DFT results

With mBJ, we obtain for A-type yttrium sesquioxide (uniaxial strain ∥ [1-100]: -1.2%) a CBM effective mass of 0.90 mₑ. With HSE06, we obtain for tetragonal Rb2MgMnF6 (No. 123) (remark: not the ground state) a V/N of 14.5 Å^3/atom. With MACE-MPA-0 (machine-learned potential), we obtain for orthorhombic Cs2PdO2 (No. 71) a bulk modulus B of 52 GPa. With PET-MAD-S 1.6 (machine-learned potential), we obtain for Nb10Pb7 (P-31m) a ΔHf of 0.22 eV/atom. With PET-OMat-S (machine-learned potential), we obtain for tetragonal Zn4O3S (No. 121) (uniaxial strain ∥ [110]: +1.6%) a V/N of 14.1 Å^3/atom. With N12, we obtain for tetragonal CoCu3Pt4 (No. 123) (remark: doubtful: it includes the strain energy of another functional's geometry) a ΔHf of -0.13 eV/atom. Calculations on monoclinic C5H10N2Te2 (No. 15) with r2SCAN+D4 yield a CBM effective mass of 4.62 mₑ. Calculations on Rb2ZnS2 (Ibam) with GGA-PBEsol yield a CBM effective mass of 0.27 mₑ. Calculations on hexagonal TiNbMo2S8 (No. 187) (at the lattice parameters of ZrNbMo2S8) with GFN1-xTB (tight binding) yield a theoretical E_gap of 0.00 eV. With optB86b-vdW, we obtain for tetragonal Fe3Ni4Si (No. 139) (remark: doubtful: it includes the strain energy of another functional's geometry) a ΔHf of -0.18 eV/atom. With r²SCAN, we obtain for CuPdAu7 (P-31m) (remark: doubtful) a total-energy difference E − E(ordered P312) of 7.918 meV atom⁻¹. With optB86b-vdW, we obtain for rhombohedral TaNbTe4 (No. 160) a N(E) within ~0.2 eV of EF of 0.733 states/eV per atom. Calculations on GdFeO3-type lanthanum titanium trioxide (strained +4.5% in shear between [010] and [001]) with GGA-PBEsol yield a N(E) within ~0.4 eV of EF of 0.450 states/eV per atom, a strain-induced change in total energy of 5.447 meV atom⁻¹ and a τ_shear of 3.255 GPa. With r²SCAN, we obtain for Cu2CdSiSe4 (Pmn21) a V/N of 22.4 Å^3/atom. With LDA, we obtain for tetragonal LaFeAl2O6 (No. 123) (remark: not the ground state) a N(E) within ~0.2 eV of EF of 0.129 states/eV per atom, a spin polarisation near the Fermi level of -74.64 % and a maximum atom-resolved spin moment of 3.825 μB. With LDA, we obtain for LaAsO3 (R3m) (remark: doubtful: it relaxed to a cell whose proportions differ from the given one's by over 8%) a θD^el of 205.4 K. With MACE-MPA-0 (machine-learned potential), we obtain for tetragonal FeRh4ZnIn2 (No. 123) a bulk modulus B of 163 GPa. With GGA-PBEsol, we obtain for SrSnS3 (Pm-3m) a Hill-averaged Poisson ratio of 0.301, a longitudinal acoustic velocity (polycrystalline average) of 4.949 km/s, a transverse acoustic velocity vT in polycrystalline form of 2.639 km/s and a θD^el of 301.6 K. Calculations on monoclinic K2H2Te (No. 15) with GW (G0W0 from r2SCAN) yield a theoretical Eg^dir of 5.260 eV. Calculations on monoclinic Sr2Ca3Ni2 (No. 12) (at the lattice parameters of Sr2Ca3Pt2) with GGA-PBEsol yield a θD^el of 219.2 K. With HSE06, we obtain for monoclinic Ca2BiNbO6 (No. 12) (uniaxial strain ∥ [010]: -2%) a CBM effective mass of 0.48 mₑ. Calculations on tetragonal Ir2GaB2 (No. 139) with r²SCAN yield a V/N of 11.5 Å^3/atom. Calculations on tetragonal ScPb2TaO6 (No. 123) with GGA-PBEsol yield a theoretical E_gap of 1.97 eV. Calculations on monoclinic Pb8S5Se3 (No. 8) (ordered Cm structure with 50% unlike-atom pairs) with HSE06 yield a theoretical Eg^dir of 0.866 eV.